Calculated properties

LAK gives TaNiSi [F-43m] an E<sub>f</sub> of -0.25 eV atom⁻¹. vdW-DF2 predicts that Ca<sub>2</sub>Au<sub>3</sub>Si [R-3m] has an E<sub>f</sub> of -0.57 eV atom⁻¹. DFT (PBEsol) predicts that HgIn<sub>4</sub>P<sub>4</sub>Se [R3m] has an E<sub>f</sub> of -0.21 eV atom⁻¹. DFT (r2SCAN) gives In<sub>2</sub>Al<sub>2</sub>AsSb<sub>3</sub> [P3m1] an E<sub>f</sub> of -0.28 eV atom⁻¹. DFT (r2SCAN) gives Ge<sub>3</sub>Sn<sub>3</sub>Se<sub>2</sub>Te<sub>4</sub> [C2/m] an E<sub>f</sub> of -0.16 eV atom⁻¹. DFT (r2SCAN) gives Nb<sub>4</sub>Ru [I4/m] an E<sub>f</sub> of -0.20 eV atom⁻¹. hybrid DFT (HSE06) predicts that CaSe<sub>3</sub> [Cmcm] has an E<sub>f</sub> of -0.92 eV atom⁻¹. BEEF-vdW predicts that FePb<sub>2</sub> [P4<sub>2</sub>/mnm] (remark: not the ground state; doubtful) has an E<sub>f</sub> of 0.47 eV atom⁻¹. DFT (r2SCAN) gives BaSr<sub>2</sub>In<sub>3</sub>Sn<sub>3</sub>H<sub>3</sub> [R3] an E<sub>f</sub> of -0.52 eV atom⁻¹. hybrid DFT (HSE06) gives CsK<sub>2</sub>Cl<sub>3</sub> [P-3m1] an E<sub>f</sub> of -2.06 eV atom⁻¹. DFT (PBEsol) predicts that BaCaLi2P2 [P-3m1] has an E<sub>f</sub> of -1.00 eV atom⁻¹. DFT (PBEsol) predicts that Pt<sub>2</sub>AuCu<sub>5</sub> [I4/mmm] has an E<sub>f</sub> of -0.09 eV atom⁻¹. r2SCAN+rVV10 predicts that CaZrPbO<sub>5</sub> [P-1] (remark: doubtful: it includes the strain energy of another functional's geometry) has an E<sub>f</sub> of -2.64 eV atom⁻¹. SevenNet-l3i5+D3(BJ) (machine-learned potential) gives lithium hexachlorozirconate [R-3] an E<sub>f</sub> of -1.94 eV atom⁻¹. DFT (r2SCAN) gives CuHg<sub>2</sub>GaTe<sub>2</sub>S<sub>2</sub> [C2] an E<sub>f</sub> of -0.34 eV atom⁻¹. PET-OMAD-S (machine-learned potential) predicts that Sc5Al3N8 [Pmmm] has an E<sub>f</sub> of -1.71 eV atom⁻¹.